Simulation summary

At the DFT-r2SCAN level, tetragonal Sr<sub>3</sub>TiFe<sub>2</sub>O<sub>9</sub> (P4/mmm, tetragonal) shows a volume of 12 Å³ per atom.

At the r²SCAN+D3(BJ) level, tetragonal LiYO<sub>2</sub> (P4/nmm, tetragonal) (in the unit cell of LiBiO<sub>2</sub>) shows a median energy of the optical transitions of 8.668 eV.

According to DFT-r2SCAN, orthorhombic Rh<sub>8</sub>FeCo (Cmmm, orthorhombic) has a magnetic moment of 0.7 μB per atom.

According to SevenNet-l3i5 (machine-learned potential), orthorhombic RbNaMnF<sub>5</sub> (Pmmm, orthorhombic) (remark: without LO-TO splitting) has a highest zone-center phonon of 550 cm⁻¹.

At the evGW0@r²SCAN level, Ga5H9 (I4mm) (at 0.5 GPa) shows a calculated smallest direct gap of 4.718 eV and a median energy of the optical transitions of 7.746 eV.

According to DFT-HSE06, tetragonal Tl<sub>2</sub>ZnF<sub>4</sub> (I4/mmm, tetragonal) ((001) biaxial strain, ε = -1%) has a strain normal to the (001) plane of 1.565 %.

According to BEEF-vdW, cubic Zr<sub>7</sub>Te (Fm-3m, cubic) has a formation energy of -0.2 eV per atom.

According to r²SCAN+rVV10, trigonal H<sub>2</sub>Ca<sub>2</sub>O<sub>3</sub> (P-3m1, trigonal) (-0.8% uniaxial strain parallel to [11-20]) has a volume of 12 Å³ per atom.